{"compound": "hydroxylated anatase TiO2(001) surface (4.7 terminal OH/nm²)", "system": "surface Ti atom (bonded to 6 O; 1.4 Å below the adsorbate-free surface's top heavy atom; one of 2 alike) beside intact adsorbed butanal, adsorbed at an areal density of 0.78/nm²", "method": "HSE06 ΔSCF on r2SCAN+rVV10 geometries", "remark": "the real surface's full reconstruction is left out; at best metastable, as a reacted form is lower; a bond of the surface opens; less sure for a transition metal in a compound", "ΔE_B(Ti 2p3/2) relative to the substrate line [eV]": 0.06}
{"compound": "TiN(111), with a full layer of NH in the places of the next N", "system": "Ti atom (in Cl2Ti; bonded to 2 Cl, and to 3 N of the surface) of the adsorbed product of the step N-TiCl3* + H → N-TiCl2* + HCl (earlier: TiCl4 binds at N-H and loses Cl as HCl), coverage 1.08 per nm²", "method": "PBEsol ΔSCF on r2SCAN+rVV10 geometries", "remark": "not checked against measurements; an idealized termination; the product may have lower forms; less sure for a transition metal in a compound", "Ti 2p3/2 BE shift from Ti with 4 bonded Cl neighbors in TiCl4 vapor (WF of the adsorbate-free surface added) [eV]": -6.75}
{"compound": "clean (001)-oriented C54 TiSi2 surface", "system": "surface Ti atom (bonded to 8 Si, and to F of the adsorbate; 0.2 Å above the adsorbate-free surface's top heavy atom; one of 2 alike) beside reacted SF4 (split into S (on Si and Ti), 3 × F (on Ti) and F (on Si and Ti)), adsorbed at an areal density of 0.64/nm²", "method": "PBEsol ΔSCF on r2SCAN+rVV10 geometries", "remark": "its lab check passed, but had no case like this; the thin slab distorts; the surface is metastable, as it has a lower form; other products may be lower", "ΔE_B(Ti 2p3/2) relative to the substrate line [eV]": 1.06}